Simulation summary

With r2SCAN, we obtain for an O atom (bonded to 3 Ga; 2.84 Å from the defect) at an O vacancy holding two H (charge +2; as one H on metal and a hydroxyl; the missing O was bonded to 3 Ga; nearest metals Ga at 1.8 Å, Ga at 2.1 Å, Ga at 2.1 Å, Ga at 3.1 Å and Ga at 3.6 Å) in a-In-Ga-O (cation ratio In:Ga = 1:5) (remark: not checked against measurements; a learned potential made the glass; without the cell's charged background, about 0.2 eV higher per unit of positive charge; with the core hole its sign may differ) an O 1s BE shift (initial state only) vs. mean O BE of the defect-free film of 0.08 eV and an initial-state contribution to the O 1s binding energy shift, referenced to the same atom with no defect present of 0.22 eV.

With ωB97M-V//ωB97X-D3(BJ), we obtain for gaseous Ga(NH2)(NHtBu) (name: amido(tert-butylamido)gallium) (remark: not checked against measurements) an adiabatic ionization energy of 6.11 eV.

With DD-r²SCAN, we obtain for a Ta_Hf-Sn_Hf pair in m-hafnia (net spin 1 μB at charge -2 and 2 μB at charge -3) (remark: the pair isn't bound at some charges) a mass-weighted atomic displacement between the relaxed -2 and -3 charge states of 1.67 amu^½ Å and a maximum atomic displacement between charge states -2 and -3 of 0.10 Å.

With r²SCAN with half a core hole, we obtain for an O atom (of a hydroxyl; neighbours In at 2.10 Å (which has 6 O), In at 2.11 Å (5 O), In at 2.25 Å (6 O); H at 0.991 Å; 0.99 Å from the defect) at interstitial H (charge +1; as a hydroxyl; nearest metals In at 2.3 Å, In at 2.6 Å, In at 2.7 Å, In at 2.9 Å and In at 3.3 Å) in non-crystalline In–Ga–Zn oxide with [In]:[Ga]:[Zn] = 3:1:1 (remark: such values missed their lab check; a learned potential made the glass; includes a lasting rearrangement of the glass) a defect-induced shift of the same atom's O K-edge onset of 2.41 eV and an O K-edge XAS spectral centroid relative to that of the same atom in the absence of the defect of 1.59 eV.

With harmonic transition-state theory on RPBE//rev-vdW-DF2, we obtain for the reaction Sc(Me-amd)Cp2* → ScCp2* + Me-amd* on Al/Sc-terminated Al3Sc(111) precovered with 2.5 CH3CH(CH2)CH3 per nm² (2.03 nm² cell, Me-amd: N,N'-dimethylacetamidinate) (remark: the barrier may be far too high, as the path may not begin at the reactant's lowest pose; may be too fast, as any rise to the separated fragments isn't counted) a log10 of the reactive uptake coefficient at 300 °C, excluding site blocking by the layer of -48.0.

With ωB97X-D3(BJ), we obtain for the gas-phase abstraction SiH(CH3)3 + F → Si(CH3)3 + HF a reacting Si-H bond length in reactant 1 of 1.49 Å, a Mayer bond order of the first reactant's reacting silicon–hydrogen bond of 0.94 and a first reactant's Hirshfeld charge on silicon of 0.36 e.

With ωB97M-V/SMD//B3LYP-D4, we obtain for the first transition state for hydrolysis of the Ge-O bond of the GeO2 cluster model Ge(OH)3-OGe(OH)3 in aqueous solution (1 further explicit water, in pure water, associative path; at this point: Ge-O forms) a Wiberg bond index of the Ge–O bond to the leaving group of 0.72, an IAO partial charge of the central Ge of 1.76 e, a net atomic charge of the leaving O from IAO population analysis of -0.94 e and a Wiberg bond index (WBI) for the incipient Ge–O bond of 0.15.

With RPBE on r²SCAN geometries, we obtain for Y impurity in ruthenium metal in P6_3/mmc (remark: the same calculation in r2SCAN missed its lab check on differences between solutes) an activation energy for vacancy-mediated diffusion at equilibrium, referenced to the most stable site of 3.93 eV.

With HSE06 on r²SCAN geometries, we obtain for a Zn atom (bonded to 5 O; to 4 O without the defect; 2.31 Å from the defect) at an O vacancy (charge +2; the missing O was bonded to 1 In and 3 Zn; nearest metals Zn at 1.9 Å, Zn at 2.3 Å, In at 2.3 Å, Zn at 2.6 Å and Zn at 2.9 Å) in a-In-Zn-O (cation ratio In:Zn = 1:2) (remark: such values missed their lab check; a learned potential made the glass) a ⁶⁷Zn quadrupolar coupling constant C_Q of -26.2 MHz.

With LAK on r²SCAN geometries, we obtain for a Zn atom (bonded to 5 O at 1.92 to 2.26 Å) in a-Ga-Zn-O (cation ratio Ga:Zn = 2:1) (defect-free, quenched sample 6) (remark: such values missed their lab check; a learned potential made the glass) a ⁶⁷Zn quadrupolar coupling constant C_Q of -23.2 MHz.

With ωB97X-D3(BJ), we obtain for the protonolysis reaction Si(CH3)(NH2)3(g) + NH3(g) → Si(NH2)4(g) + CH4(g) a molar reaction entropy Δ_rS at T = 298 K and p = 1 bar of -31.1 J/(mol K) and a ZPE contribution to the enthalpy of reaction of 2.5 kJ/mol.

With PBE0-D3(BJ)//ωB97X-D3(BJ), we obtain for an intermediate of the gas-phase ligand exchange YCl3 + AlI3 → YCl2I + AlClI2 (singlet, with both the old and the new bonds) (remark: not checked against measurements) an enthalpy at 298 K with respect to the infinitely separated reactants of -160.2 kJ/mol.

With ωB97X-D3(BJ), we obtain for the saddle point for the gas-phase HfFI3 + HI → HfI4 + HF protonolysis reaction (singlet path) a length of the breaking Hf–F bond of 2.07 Å, a Mayer bond order of the breaking Hf–F bond of 0.61, a length of the breaking H–I bond of 1.80 Å, a Mayer bond order of the breaking H–I bond of 0.62, a length of the forming Hf–I bond of 2.97 Å and a Mayer bond order (MBO) of the Hf–I bond being formed of 0.55.

With PBEsol on HSE06 geometries, we obtain for Li on Al's site next to Mg on Al's site in wurtzite AlN in P63mc (charge -1, spin 1, about Cs symmetry, nucleus: Al with 4 N at 1.87 to 1.91 Å, 5.0 Å from the atom with the most spin) a ²⁷Al nuclear quadrupole coupling constant (NQCC) of 4.45 MHz and a ∫(ρ↑ − ρ↓) dV over the atom's Voronoi cell of 0.003 electrons.

Calculations on an In atom (bonded to 5 O; 3.72 Å from the defect) at an O vacancy (charge 0; the missing O was bonded to 1 In and 2 Ga; nearest metals Ga at 1.5 Å, In at 1.9 Å, Ga at 2.2 Å, Ga at 3.4 Å and Ga at 3.5 Å) in non-crystalline In–Ga–Zn oxide with [In]:[Ga]:[Zn] = 3:2:1 with HSE06 on r²SCAN geometries (remark: such values missed their lab check, which had only other elements; a learned potential made the glass) yield a ¹¹⁵In nuclear quadrupole coupling constant (C_Q) of 249 MHz.

With r2SCAN, we obtain for oxygen interstitial near the heterointerface of an amorphous Al2O3 film on amorphous InGaZnO4 (0.5 Å into the amorphous InGaZnO4 from interface 2, bonded to 1 O + 1 Zn at charge +2, bonded to 1 Al + 2 In + 1 Zn at charge -2, Fermi level at the VBM of amorphous InGaZnO4, against O2 molecules) (remark: one site in one model; not checked against measurements) a defect formation energy in charge state +1 of 0.18 eV and a defect formation energy in charge state 0 of 0.86 eV.

With G0W0@ωB97X-D3(BJ)//ωB97X-D3(BJ), we obtain for gaseous TiOI2 (name: diiodooxotitanium) (remark: not checked against measurements) a binding energy of occupied level 1 counted down from the HOMO, degenerate levels counted once of 10.0 eV, a binding energy of occupied level 2 counted down from the HOMO, degenerate levels counted once of 10.4 eV, a binding energy of occupied level 3 counted down from the HOMO, degenerate levels counted once of 10.4 eV, a binding energy of occupied level 4 counted down from the HOMO, degenerate levels counted once of 10.5 eV, a binding energy of occupied level 5 counted down from the HOMO, degenerate levels counted once of 11.0 eV and a binding energy of occupied level 6 counted down from the HOMO, degenerate levels counted once of 11.8 eV.

With r²SCAN+rVV10, we obtain for Cd-substituted perovskite BaZrO3 (1 Cd on Ba sites per 8 formula units) (stress-free, space group Pm, pseudocubic axes a ≤ b ≤ c) (remark: this method missed its lab check; the cell is polar, so this may be a frozen ferroelectric's response) an a-axis soft-mode frequency of 132 cm⁻¹, a soft TO mode frequency for E ∥ b of 214 cm⁻¹, a soft-mode frequency along the c axis of 199 cm⁻¹, a relative contribution of the soft mode to the lattice dielectric constant along a of 0.12, a relative weight of the soft mode in the phonon part of the permittivity (E ∥ b) of 0.42 and a relative contribution of the soft mode to the lattice dielectric constant along c of 0.33.

With r2SCAN, we obtain for the recoil ejection of In from the surface of bare InP(110) (kick along the outward normal to the In atom, which has 3 In-P bonds to the surface and lies 0.64 Å below the highest atom, 1.47 nm² cell at 0 K) (remark: not checked against measurements) an E_removal (neutral In to infinite separation, unrelaxed) of 5.93 eV.

With rev-vdW-DF2, we obtain for the band of the symmetric Mo-O stretch of O bonded to In and Mo (one mode per cell) at the reacting site after the step O-H* + MoO2Cl2 → O-MoO2Cl* + HCl on hydroxylated (111) facet of bixbyite-structured In2O3 with 3.4 bridged OH groups/nm² (1.8 nm² cell) (remark: the product may have lower forms) a mean length of the bonds involved in the stretch of 1.739 Å.

Calculations on the recoil ejection of Mg from the surface of initially bare MgO(100), then modified (O replaced by 2 Cl: 0.7 per nm²) (kick along the outward normal to the Mg atom, which has 4 Mg-O and 1 Mg-Cl bonds to the surface and lies 2.45 Å below the highest atom, 1.41 nm² cell at 0 K, one trajectory after a recoil of 12.66 eV) with r²SCAN molecular dynamics yield a height of the Mg atom above its initial position at 5.43 fs of 0.54 Å, a height of the Mg atom above its initial position at 11.16 fs of 1.08 Å, a height of the Mg atom above its initial position at 16.38 fs of 1.52 Å, a height of the Mg atom above its initial position at 23.49 fs of 2.05 Å, a height of the Mg atom above its initial position at 32.1 fs of 2.58 Å and a height of the Mg atom above its initial position at 40.68 fs of 3.01 Å.

With CCSD(T)//ωB97X-D3(BJ), we obtain for the gas-phase dissociative electron attachment e⁻ + MnCp(NH2) → Mn(NH2)⁻ + Cp (remark: not checked against measurements) a thermochemical onset at 0 K of 2.61 eV.

With HSE06, we obtain for a V_O-Si_Hf pair in hafnium orthosilicate in I4_1/amd (charge -1, spin 1/2, about C1 symmetry, nucleus: O with 1 Si at 1.61 Å and 1 Hf at 2.16 Å, 2.38 Å from the atom with the most spin) a ¹⁷O A-tensor eigenvalue of smallest magnitude of -81.9 MHz, a principal component of A(¹⁷O) with the second-largest magnitude of -82.1 MHz, an oxygen-17 hyperfine interaction tensor eigenvalue farthest from zero of -107 MHz and a core-polarisation term of the isotropic ¹⁷O HFCC of 5.33 MHz.

Calculations on polar orthorhombic (Pca21) HfO2 with Gd on 6.25% of the cation sites and F on 3.12% of the anion sites (stress-free, one quasi-random Hf30Gd2O62F2 cell, uniform polarization reversal with oxygen crossing the cation planes, through Pbcm) with r²SCAN+rVV10 (remark: 4f levels left out) yield a transition-state cell volume normalized per cation site of 32.87 Å³ and a calculated band-gap energy (at the transition state) of 4.74 eV.

With rev-vdW-DF2, we obtain for WSe2 with 4 layers stacked AbA, CaC, AcA, CaC from the bottom up (sites lettered from the bottom, anions in capitals) (remark: not checked against measurements; sensitive to the choice of valence shells) an interlayer binding energy per interface of 22.86 meV/Å^2.

Calculations on diffusion of interstitial Ga in trinickel silicide in Pm-3m with r2SCAN yield a Bader charge on Ga at the saddle point of 0.13 e, a transition-state gallium magnetic moment of 0 Bohr magnetons, a relaxation volume at the saddle point of 23.8 Å³, a minimum Ga-Ni distance at the transition state of 2.12 Å and a minimum Ga-Si distance at the transition state of 2.31 Å.

With PBEsol ΔSCF on r²SCAN+rVV10 geometries, we obtain for an N atom (bonded to 2 C, and to Pd of the surface) of intact adsorbed pyridine on adsorbate-free Pd (111) facet (coverage 0.95 per nm²) (remark: not checked against measurements) a core-level N 1s binding-energy shift (relative to N bonded to 2 C in gaseous pyridine, after adding the adsorbate-free surface's work function) of -1.32 eV.

Calculations on gaseous NiF (name: nickel monofluoride) with binary-encounter-Bethe (BEB) theory on Hartree-Fock orbitals with an ωB97M-V threshold (remark: not checked against measurements) yield a total cross section for ionization by electron impact at 70 eV of 4.54 Å², a total cross section for ionization by electron impact at 100 eV of 4.87 Å², a total cross section for ionization by electron impact at 200 eV of 4.70 Å², a total cross section for ionization by electron impact at 500 eV of 3.38 Å² and a total cross section for ionization by electron impact at 1000 eV of 2.25 Å².

With r2SCAN, we obtain for vacancy-mediated migration of vanadium in ScAl in Pm-3m (on Al's site, paired with a vacancy of Al) a Bader charge of V in the lowest-energy configuration of -0.45 e, a magnetic moment of the vanadium atom in the minimum-energy configuration of 2.43 Bohr magnetons, a ground-state relaxation volume of -1.6 Å³, a shortest V–Sc interatomic distance in the most stable configuration of 2.90 Å and a shortest V–Al interatomic distance in the most stable configuration of 3.29 Å.

Calculations on a Ga_Si-Cl_C pair in 4H-silicon carbide in P6_3mc (4H polytype, charge +1, spin 1/2, on the hexagonal site of C and the hexagonal site of Si, about Cs symmetry) with HSE06 yield a N↑ − N↓ summed over all C atoms of 0.28 electrons, a N↑ − N↓ summed over all Cl atoms of 0.02 electrons, a N↑ − N↓ summed over all Ga atoms of 0.00 electrons and a N↑ − N↓ summed over all Si atoms of 0.69 electrons.

With binary-encounter-Bethe (BEB) theory on G0W0 levels//ωB97X-D3(BJ), we obtain for gaseous TiCl4(PH3) (name: tetrachloro(phosphine)titanium) (remark: not checked against measurements) an electron collisional ionisation rate coefficient in a Maxwellian plasma with kT_e = 2 eV of 4.6e-16 m³/s, an electron collisional ionisation rate coefficient in a Maxwellian plasma with kT_e = 3 eV of 4.4e-15 m³/s, an electron collisional ionisation rate coefficient in a Maxwellian plasma with kT_e = 5 eV of 3.1e-14 m³/s and an electron collisional ionisation rate coefficient in a Maxwellian plasma with kT_e = 10 eV of 1.6e-13 m³/s.

Calculations on a 2-atom Mg cluster on monolayer 1T-HfS2 (unreacted with the surface) with PBEsol (remark: the same calculation in r2SCAN+rVV10 missed its lab check) yield a heaped or upright minus flat-lying energy difference of 0.58 eV.